Simulation summary

| Compound | System | Method | Remark | Result |
|---|---|---|---|---|
| Sc(C₂H₅)I₂* → Sc(C₂H₄)I₂* + H* on Al/Sc-terminated Al₃Sc(111) | - | optB88-vdW//rev-vdW-DF2 | this method puts whole depositions too far uphill | energy of reaction with all species adsorbed separately 0.11 eV |
| reaction Ru(tmm)(CO)* → Ru(tmm)* + CO* on Ru(0001) | tmm: trimethylenemethane | RPBE//rev-vdW-DF2 | this method puts whole depositions too far uphill | energy of reaction with all species adsorbed separately 0.16 eV |
| Mo(110) with a terrace O coverage of 0.9 nm⁻² | etch step *Mo + *O → MoO(g) (the Mo is an adatom, and takes O from the terrace), 1.12 nm² cell | RPBE//r2SCAN+rVV10 | not checked against measurements | reaction energy with the adsorbed products as the final state 0.50 eV |
| bare Cu(111) | reaction C2H3O2* + H2 → AcOH + H* at a full inhibitor layer of acetic acid (bound by AcOH → C2H3O2* + ½ H2; 6.7 per nm²), 1.48 nm² cell | rev-vdW-DF2//r2SCAN+rVV10 | r2SCAN+rVV10 missed its lab check on layers' densities and losses | reaction energy including product desorption, relative to the separated reactants, with the surface annealed 0.46 eV |
| methylated amorphous SiO₂ as a model for SiOCH, with 2.8 Si–CH₃ nm⁻² and 1.4 OH nm⁻² | reaction [C8H18O3P]* + Ru(tmm)(CO)3 → [C8H18O3P]Ru(tmm)(CO)2* + CO (Ru(tmm)(CO)3 = tricarbonyl(trimethylenemethane)ruthenium) at a full inhibitor layer of octylphosphonic acid (bound by OctPO3H2 + OH* → PC8H18O3* + H2O; 0.7 per nm²), 1.45 nm² cell | r2SCAN+rVV10 | not checked against measurements; one patch of a glass that a learned potential made; the separated products may be too high; the slab may have a lower form | ΔE_r for non-interacting reactants going to non-interacting products 1.17 eV |
| amorphous HfO₂ surface bearing 6.7 OH groups per nm² | reaction HfCl4 → HfCl3* + Cl* at a full inhibitor layer of ethanethiol (bound by EtSH + OH* → C2H5S* + H2O; 3.3 per nm²), 1.19 nm² cell | rev-vdW-DF2//r2SCAN+rVV10 | not checked against measurements; one patch of a glass that a learned potential made | reaction energy before product desorption, relative to the separated reactants -1.01 eV |
| amorphous Al₂O₃ surface bearing 7.2 OH groups per nm² | reaction MoCl5 → MoCl4* + Cl* at a full inhibitor layer of CF3C2H4SH (bound by CF3C2H4SH + OH* → C3H4SF3* + H2O; 2.7 per nm²), 1.11 nm² cell | rev-vdW-DF2//r2SCAN+rVV10 | not checked against measurements; a product has no bond to the surface, and might desorb; a surface atom is drawn up, over an unknown barrier; one patch of a glass that a learned potential made; other bonds change too; the slab has a lower form | reaction energy before product desorption, relative to the separated reactants -1.49 eV |
| clean TiN(100) | reaction AlMe2(OiPr) → AlMe2* + OiPr* (AlMe2(OiPr) = isopropoxodimethylaluminium), 1.16 nm² cell | r2SCAN+rVV10 | not checked against measurements; a structure isn't fully relaxed | reaction energy before product desorption, relative to the separated reactants -1.39 eV |
| bare W(110) | reaction [S]* + HfCp2Cl2 → Cl* + [S]Hf(C5H5)2Cl* (HfCp2Cl2 = dichlorobis(cyclopentadienyl)hafnium) at a full inhibitor layer of butanethiol (bound by BuSH → C4H9* + S* + ½ H2; 2.7 per nm²), 1.48 nm² cell | r2SCAN+rVV10 | not checked against measurements | reaction energy before product desorption, relative to the separated reactants 0.29 eV |
| adsorbed NH + adsorbed O → adsorbed OH + adsorbed N over Ir(211) | - | rev-vdW-DF2 | not checked against measurements | energy of reaction with all species adsorbed separately 0.15 eV |
| NH₂* → NH* + H* on Al/Ni-terminated NiAl(110) | - | r2SCAN+rVV10//rev-vdW-DF2 | not checked against measurements | energy of reaction with all species adsorbed separately -0.35 eV |
| otherwise H-covered 4H-SiC(112̄0) | reaction NH2* → NH* + H* (decomposition of an adsorbed fragment; the group's H moves to a surface C atom that is bonded to its site) at two bonded surface atoms (Si-NH2 and bare C), 1.07 nm² cell | r2SCAN+rVV10 | not checked against measurements | net energy change on reaction, ΔE 0.41 eV |
| the reaction cyclo[BBB]* → BBB* on Rh(211) | - | rev-vdW-DF2 | not checked against measurements; the surface itself rearranges | energy of reaction with all species adsorbed separately -0.82 eV |
| SiF₄* dissociation to SiF₃* and F* on Mo/Si-terminated t-MoSi₂(110) | - | optB88-vdW//rev-vdW-DF2 | not checked against measurements | energy of reaction with all species adsorbed separately -0.52 eV |
| Si(111), with one H on each top Si atom | etch step (*Si)GeI3 → *SiI + GeI2(g) (GeI2 leaving), 1.15 nm² cell | rev-vdW-DF2//r2SCAN+rVV10 | r2SCAN+rVV10 missed its lab check on desorption | reaction energy to separated products 0.60 eV |
| Rh(C₂H₄)* dissociation to Rh* + C₂H₄* over Al/Rh-terminated RhAl(110) | - | r2SCAN+rVV10//rev-vdW-DF2 | this method puts whole depositions too far uphill | energy of reaction with all species adsorbed separately 0.30 eV |
| reaction AlH(N(CH3)2)* → Al(N(CH3)2)* + H* on Al-terminated γ-TiAl(110) | - | rev-vdW-DF2 | this method puts whole depositions too far uphill | energy of reaction with all species adsorbed separately -0.07 eV |
| ZrO₂(1̄11) (monoclinic, fluorinated surface, 18.0 F/nm²) | ligand transfer F* + BCl3 → Cl* + BFCl2, which hands Cl to a top Zr atom (originally bonded to 5 F and 3 O; already with 2 Cl in place of as many F), 1.33 nm² cell | r2SCAN+rVV10 | not checked against measurements; a surface atom is also pulled from its site; the starting surface has a lower form; the surface is metastable, as it has a lower form | energy change of reaction, separated reactants to products after desorption 0.16 eV; reaction energy to the adsorbed products, referenced to the separated reactants, excluding desorption -0.29 eV; product desorption energy 0.45 eV |
| the reaction RuH(PF3)3* → Ru(PF3)3* + H* on Ru/Si-terminated CsCl-type RuSi(110) | - | r2SCAN+rVV10//rev-vdW-DF2 | this method puts whole depositions too far uphill | energy of reaction with all species adsorbed separately 0.11 eV |
| the reaction Ta(N(CH3)2)4* → Ta(N(CH3)2)3* + N(CH3)2* on Al-terminated Al3Ta(110) | - | r2SCAN+rVV10//rev-vdW-DF2 | this method puts whole depositions too far uphill | energy of reaction with all species adsorbed separately -1.01 eV |
| phosphosilicate glass with one P to eight Si (modelled as Si32P4O74) | reaction Si-O + HF → Si-F + H-O of one molecule with one Si-O bond, at one 1.63 Å bond picked for a low transition state, with the attacked Si bonded to 4 O, and the leaving O to 2 Si at an angle of 127° to the bond | r2SCAN on r2SCAN+rVV10 geometries | the same calculation in r2SCAN+rVV10 missed its lab check on reaction energies; the glass is a bond-switching model | reaction energy ΔE referenced to the isolated molecule and the bare glass, negative if favorable -0.38 eV |
| reaction W(C6H6)* → W(cyclo[CCHCHCHCHCH])* + H* on Si-terminated tetragonal WSi2(112) | - | RPBE//rev-vdW-DF2 | this method puts whole depositions too far uphill | energy of reaction with all species adsorbed separately -0.25 eV |
| elementary step Ta(NH₂)Cl₃* → Ta(NH)Cl₃* + H* on the N-terminated (101̄1) surface of ε-phase TaN | - | RPBE//rev-vdW-DF2 | this method puts whole depositions too far uphill | energy of reaction with all species adsorbed separately -1.23 eV |
| the reaction SiN(C(CH3)(NCH3))(CH3)* → Me-amd* + Si* on Sc/Si-terminated ScSi(010) (axes c < a < b) | Me-amd: N,N'-dimethylacetamidinate | optB88-vdW//rev-vdW-DF2 | not checked against measurements; the program warned about an electronic state | energy of reaction with all species adsorbed separately -1.13 eV |